First-principles data

At the r2SCAN meta-GGA level, TiWB [Fmmm] shows a reflectance (450 nm) of 52 %, a reflectance (550 nm) of 55 %, a reflectance (633 nm) of 52 % and a reflectance (650 nm) of 52 %.
According to r2SCAN shifted to the HSE06 gap, tetragonal inverse spinel Zn2GeO4 has a refractive index at long wavelengths of 1.89, an electronic permittivity of 3.59, a refractive index at 589 nm of 1.92, a birefringence at long wavelengths of 0.002, a birefringence at 589 nm of 0.002 and a Abbe number of 42. As measured, Zn2GeO4 (R-3) has a refractive index of 1.802 (at 589 nm, greatest principal value).
At the r2SCAN+rVV10 shifted to the HSE06 gap level, RaSrBiI [R3m] shows a refractive index at 589 nm (across c) of 2.99 and a refractive index at 589 nm (along c) of 3.04.
At the r2SCAN meta-GGA level, MgRuGa2 [P21/c] shows a mean interband ε2 from 800 to 2500 nm of 29.
According to r2SCAN meta-GGA, BeO [P63/m] has an energy above hull of 72 meV/atom, a cohesive energy of 6.23 eV/atom and a density of 2.57 g/cm³. When BeO (P63mc) is measured, the cohesive energy is 1172 kJ/mol (heats of formation). When BeO (α, P63mc) is measured, the density is 3.01 g/cm³.
At the r2SCAN meta-GGA level, ordered Hf2.5Zr0.5Ru2 [P4/mmm] shows a permittivity at 633 nm (ε1) of 4.7 and a permittivity at 633 nm (ε2) of 24.
According to r2SCAN meta-GGA, La2Pd2Ga [C2/m] has an electrons per atom (filled shells, La 5d) of 2.1, a band centre from the Fermi level (filled shells, La 5d) of -2.06 eV, an electrons per atom (filled shells, La 4f) of 0.2, a band centre from the Fermi level (filled shells, La 4f) of -1.90 eV, an electrons per atom (filled shells, Pd 4d) of 9.2 and a band centre from the Fermi level (filled shells, Pd 4d) of -3.34 eV.
At the r2SCAN meta-GGA level, Ba2PdAu [P21/m] shows an interband ε2 (3 eV) of 8.4 and an interband ε2 (5 eV) of 4.4.